Calculated properties

| formula | symmetry | theory | mean distance from the Sn site to its 3 nearest neighbours [Å] |
|---|---|---|---|
| PdSnS2Te | C2/m | r²SCAN+rVV10 | 2.421 |